According to r2SCAN+rVV10, the band of the O-H stretch of hydrogen-bonded OH bonded to Mo and Si (one mode per cell) at the reacting site before the step O-H* + O-MoOCl3* → (O)2MoOCl2* + HCl (earlier: MoOCl4 binds at O-H and loses Cl as HCl) on a-SiO2 surface at a coverage of 4.1 OH/nm² (computational cell 1.5 nm² in area) (remark: such values missed their lab check in r2SCAN+rVV10; one small patch, and a learned potential made the glass; rough for a hydrogen-bonded group) has an anharmonic frequency (Morse estimate) of 3246 1/cm.